DFT results

the surface step CH<sub>3</sub>C(CH<sub>2</sub>)OH* + O* → CH<sub>3</sub>C(CH)OH* + OH* on the (0001) face of ruthenium was studied in optB88-vdW//rev-vdW-DF2 (remark: not checked against measurements), where its reaction energy (each species adsorbed separately) equals 0.35 eV. Within rev-vdW-DF2, the surface step CCHC(C)O* + O* → CCC(C)O* + OH* on the (110) face of molybdenum (remark: not checked against measurements) is found to have a reaction energy (each species adsorbed separately) of 1.17 eV. Within HSE06-D3(BJ)//r2SCAN+rVV10, the reaction O-H* + RuO4 → O-RuO3(OH)* at a full inhibitor layer of octylphosphonic acid (bound by OctPO3H2 + OH* → PC8H18O3* + H2O; 4.1 per nm²), less one molecule per cell, on a-SiO<sub>2</sub> with an OH site density of 4.1 sites/nm² (1.45 nm² surface unit cell) (remark: not checked against measurements; one patch of a glass that a learned potential made; the reference layer relaxed to a lower form; the slab has a lower form) is found to have a reaction energy (from the separated reactants to the adsorbed products) of 0.81 eV. Within r2SCAN+rVV10, the reaction Si-H + H2 → Si-H + H2 of one molecule with one Si-H bond in a-SiN:H with 20 at.% H (Si<sub>44</sub>N<sub>62</sub>H<sub>26</sub> model) (for one typical Si–H bond of length 1.47 Å, with Si bound to 1 H and 3 N and the departing H bound to 1 Si) (remark: this method missed its lab check on reaction energies; the glass is a bond-switching model; an exchange, so it measures only a rearrangement of the glass) is found to have a reaction energy (from the free gas and the empty glass, with the by-product removed to the gas, negative if favourable) of 0.00 eV. Within HSE06-D3(BJ)//r2SCAN+rVV10, the reaction Mo(MeCp)(CO)2(NO) → Mo(MeCp)(CO)(NO)* + CO (Mo(MeCp)(CO)2(NO) = dicarbonyl(methylcyclopentadienyl)(nitrosyl)molybdenum) at a full inhibitor layer of (dimethylamino)trimethylsilane (bound by SiMe3(NMe2) + H* → SiC3H9* + C2H7N; 2.7 per nm²) on a-Al<sub>2</sub>O<sub>3</sub> with an OH site density of 7.2 sites/nm² (1.11 nm² surface unit cell) (remark: not checked against measurements; one patch of a glass that a learned potential made; the slab has a lower form) is found to have a reaction energy (from the separated reactants to the adsorbed products) of 1.60 eV and a reaction energy (from the separated reactants to the separated products) of 1.18 eV. the reaction PH2* → PH* + H* on Rh(111) was studied in RPBE//rev-vdW-DF2 (remark: not checked against measurements), where its reaction energy (each species adsorbed separately) equals -0.58 eV. The etch step (*Si)SiCl3 + Cl2(g) → *SiCl + SiCl4(g) (Cl2 breaking the last Si-Si back bond; once the site has reacted with 2 Cl2) on Si(100) 2×1 with both atoms of every dimer bearing one Cl (surface unit cell of 1.18 nm²) was studied in ωB97M-V//r2SCAN+rVV10 (remark: not checked against measurements; includes the strain of a crowded layer), where its reaction energy (from the separated reactants to the separated products) equals -4.33 eV. the reaction BBB* → B2* + B* on Si-terminated PtSi(011) (axes b < a < c) was studied in RPBE//rev-vdW-DF2 (remark: not checked against measurements), where its reaction energy (each species adsorbed separately) equals 0.83 eV. The reaction [C2H5O]* + HfCl4 → Cl* + [C2H5O]HfCl3 at a full inhibitor layer of ethanol (bound by EtOH + OH* → C2H5O* + H2O; 5.9 per nm²) on a-HfO<sub>2</sub> with an OH site density of 6.7 sites/nm² (1.19 nm² surface unit cell) was studied in ωB97M-V//r2SCAN+rVV10 (remark: not checked against measurements; in the adsorbed product the ligand only bridges to the surface; one patch of a glass that a learned potential made), where its reaction energy (from the separated reactants to the adsorbed products) equals -1.52 eV. Within RPBE//rev-vdW-DF2, the reaction CH3C(C)NCHC* + O* → CH2C(C)NCHC* + OH* on Ni(111) (remark: not checked against measurements) is found to have a reaction energy (each species adsorbed separately) of 1.28 eV. the reaction Al(CH3)2Cl* → Al(CH3)Cl* + CH3* on Al/Rh-terminated RhAl(110) was studied in r2SCAN+rVV10//rev-vdW-DF2 (remark: this method puts whole depositions too far uphill), where its reaction energy (each species adsorbed separately) equals -0.18 eV. *NiCl<sub>2</sub> + *SiH<sub>3</sub> → *NiCl + *SiH<sub>3</sub>Cl on the mixed Ni/Si-terminated NiSi(111) surface was studied in RPBE//rev-vdW-DF2 (remark: this method puts whole depositions too far uphill), where its reaction energy (each species adsorbed separately) equals 0.40 eV. Within rev-vdW-DF2//r2SCAN+rVV10, the etch step *WCl + *Cl → WCl2(g) (the W is an adatom, and takes Cl from the terrace) on W(110) whose terrace holds 3.5 Cl atoms per nm² (surface unit cell of 1.13 nm²) (remark: not checked against measurements; the open-shell product is less sure) is found to have a reaction energy (to the separated products) of 6.99 eV and a desorption energy of the gaseous product of 7.07 eV. Within r2SCAN+rVV10, the reaction [C2H3O2]* + MoCl5 → Cl* + [C2H3O2]MoCl4* at a full inhibitor layer of acetic acid (bound by AcOH → C2H3O2* + ½ H2; 7.2 per nm²) on bare Pt(111) (1.67 nm² cell) (remark: not checked against measurements; a product has no bond to the surface, and might desorb) is found to have a reaction energy (from the separated reactants to the adsorbed products) of -1.16 eV. Within r2SCAN+rVV10//rev-vdW-DF2, the dehydrogenation of Hacac* to acac* and H* over Ir(211) (Hacac: acetylacetone (enol), acac: acetylacetonate) (remark: not checked against measurements) is found to have a reaction energy (each species adsorbed separately) of -0.67 eV. Within optB88-vdW//rev-vdW-DF2, the bond scission of adsorbed SiCl<sub>2</sub>SiCl<sub>3</sub> that gives SiCl<sub>3</sub>* and SiCl<sub>2</sub>* on the Si-terminated (111) surface of NiSi<sub>2</sub> (remark: not checked against measurements) is found to have a reaction energy (each species adsorbed separately) of -0.24 eV. The reaction Si-H* + SiH3Me → Si-SiH2Me* + H2 (SiH3Me = methylsilane) on dimerized (100) face of Si<sub>0.5</sub>Ge<sub>0.5</sub> (2×1 reconstruction, every dimer atom singly H-terminated) (1.22 nm² surface unit cell) was studied in ωB97M-V//r2SCAN+rVV10 with a CCSD(T) cluster correction (remark: not checked against measurements; one random arrangement of the alloy; other bonds change too), where its reaction energy (from the separated reactants to the adsorbed products) equals -0.25 eV, its reaction energy (from the separated reactants to the separated products) equals -0.20 eV and its desorption energy of the gaseous product equals 0.06 eV. Within optB88-vdW//rev-vdW-DF2, splitting of chemisorbed CH<sub>3</sub> into adsorbed CH<sub>2</sub> and a hydrogen adatom on Si-terminated MoSi<sub>2</sub>(112) with the tetragonal structure (remark: not checked against measurements) is found to have a reaction energy (each species adsorbed separately) of 0.46 eV.